First-principles data

Calculations on VMnGa (I4mm) with HSE06 yield a lowest optical phonon at the zone centre (negative if imaginary) of 198.1 cm⁻¹.

Calculations on AuNO₂F₆ (P2/m) (P = 1 GPa) with r2SCAN+D3(BJ) yield a longest distance from Au to its first shell of neighbours of 1.907 Å and a change in volume of -4.402 %.